Simulation summary

[BEEF-vdW] Nb2Co3Sn, (10-10) film, about 9 Å thick (on the ordered crystal's own axes), with Ni for the outermost Co: work function = 4.46 eV